Simulation summary

Compound, Symmetry, Case, Method, Remark, Result
Zn2PtNi3La4, #8, -, DFT-PBEsol, -, polycrystalline longitudinal sound velocity 3.681 km/s; aggregate shear-wave velocity VS 1.657 km/s; Debye temperature from elastic wave velocities 204.2 K
Sn4Cr, #229, -, GAM, -, density of states within about 0.2 eV of the Fermi energy 0.554 states/eV per atom; spin polarization near EF 47.20 %; largest local spin magnetic moment μ_spin 3.275 Bohr magnetons
Sn2HgMgP4, #82, -, DFT-PBEsol, -, reciprocal of the direction-averaged inverse hole effective mass 0.206 m0; GH 27.94 GPa; polycrystalline Young's modulus (Hill) 73.07 GPa; C11 87.30 GPa; C12 51.95 GPa; C13 51.34 GPa
WScBaNaO6, #216, -, MACE-MPA-0 (machine-learned potential), -, bulk modulus B0 140 GPa
Zr2Zn3Ge, Pmm2, -, HSE12s, -, cell volume per atom 17.2 Å³ per atom
SbO2At, Cmcm, -2% biaxial strain in the (001) plane, r2SCAN+D3(BJ), -, lowest zone-centre optic mode frequency (negative when imaginary) -34.26 1/cm
WC-type NbN, -, +2.4% [11-20]/[0001] shear strain, DFT-r2SCAN, without LO-TO splitting, maximum zone-center phonon frequency (no LO-TO splitting) 556 1/cm
La2BaSe4, #227, -, DFT-r2SCAN, -, formation energy -2.28 eV atom⁻¹